Simulation summary

## amorphous HfO2 with 6.7×10¹⁴ OH/cm², tetrakis(dimethylamido)hafnium adsorbed on a full inhibitor layer of butyltrihydroxysilane (bound by Si(nBu)(OH)3 + OH* → SiC4H11O3* + H2O; 4.2 per nm²), less one molecule per cell,, in-plane cell area 1.19 nm²
transition-state theory on optB88-vdW//r²SCAN+rVV10 results
remark: not checked against measurements; one patch of a glass that a learned potential made; the reference layer relaxed to a lower form; with estimated vibrations
Arrhenius activation energy of molecular desorption (250 °C): 1.12 eV
log10 of the rate constant of molecular desorption in s⁻¹ (150 °C): 5.7
log10 of the rate constant of molecular desorption in s⁻¹ (250 °C): 8.3
log10 of the rate constant of molecular desorption in s⁻¹ (350 °C): 10.0

## bare W(110) surface, WOCl4 adsorbed on a full inhibitor layer of butanethiol (bound by BuSH → C4H9S* + ½ H2; 6.1 per nm²), in-plane cell area 1.48 nm²
transition-state theory on rev-vdW-DF2//r²SCAN+rVV10 results
remark: not checked against measurements; the adsorbed precursor is ionized, so this holds only at about one per cell; with estimated vibrations
Arrhenius activation energy of molecular desorption (400 °C): 1.03 eV
log10 of the rate constant of molecular desorption in s⁻¹ (250 °C): 6.8
log10 of the rate constant of molecular desorption in s⁻¹ (400 °C): 9.0
log10 of the rate constant of molecular desorption in s⁻¹ (550 °C): 10.4